{"compound": "cubic calcium dichloride", "space_group": "Fm-3m, No. 225", "method": "AM05", "lowest optical phonon at the zone centre (negative if imaginary) [cm⁻¹]": 147.0, "mean electronic relative permittivity": 3.156, "long-wavelength refractive index (mean over directions)": 1.776, "birefringence (extraordinary less ordinary index)": 0.000, "experiment": "CaCl2 (hydrophilite, Pnnm): refractive index = 1.605 (at 589 nm)"}
{"compound": "orthorhombic In1 Lu1 Sn1", "space_group": "Imma, No. 74", "method": "PET-OMAD-S (machine-learned potential)", "lowest optical phonon at the zone centre (negative if imaginary) [cm⁻¹]": -56.04}
{"compound": "hexagonal cadmium(II) telluride", "system": "+0.5% isotropic strain within the (0001) plane", "method": "DFT-PBEsol", "lowest optical phonon at the zone centre (negative if imaginary) [cm⁻¹]": 26.21}
{"compound": "tetragonal O6 Sn2 Ta1 Ti1", "space_group": "P4/mmm, No. 123", "method": "MACE-MPA-0 (machine-learned potential)", "lowest optical phonon at the zone centre (negative if imaginary) [cm⁻¹]": -147.5}
{"compound": "TiNbAlC", "space_group": "P-6m2", "method": "PET-MAD-S 1.6 (machine-learned potential)", "lowest optical phonon at the zone centre (negative if imaginary) [cm⁻¹]": 93.71}
{"compound": "tetragonal Bi1 Li1", "space_group": "P4/mmm, No. 123", "system": "uniaxially strained by +2.4% along [100], zero transverse strain", "method": "MACE-MPA-0 (machine-learned potential)", "lowest optical phonon at the zone centre (negative if imaginary) [cm⁻¹]": 151.3}
{"compound": "rhombohedral Hf1 Li2 O6 W1", "space_group": "R3, No. 146", "method": "SevenNet-0 (machine-learned potential)", "lowest optical phonon at the zone centre (negative if imaginary) [cm⁻¹]": 130.3}
{"compound": "rhombohedral As2 Cl12 Cs4 Ni1", "space_group": "R-3m, No. 166", "method": "SevenNet-0 (machine-learned potential)", "lowest optical phonon at the zone centre (negative if imaginary) [cm⁻¹]": 24.09}
{"compound": "hexagonal Ge1 In2 Mg1 O6", "space_group": "P-6m2, No. 187", "method": "MACE-MPA-0 (machine-learned potential)", "lowest optical phonon at the zone centre (negative if imaginary) [cm⁻¹]": 65.11}
{"compound": "orthorhombic Cu1 F4 Ga1", "space_group": "Cmmm, No. 65", "method": "SevenNet-l3i5 (machine-learned potential)", "lowest optical phonon at the zone centre (negative if imaginary) [cm⁻¹]": 38.31}
{"compound": "rutile ruthenia", "system": "uniaxially strained by +1% along [001]", "method": "DFT-PBEsol", "lowest optical phonon at the zone centre (negative if imaginary) [cm⁻¹]": 184.4}
{"compound": "trigonal Ge1 Hf1 S5 Se5 Sn3", "space_group": "P3m1, No. 156", "method": "PET-OMat-S+D3(BJ) (machine-learned potential)", "lowest optical phonon at the zone centre (negative if imaginary) [cm⁻¹]": 12.47}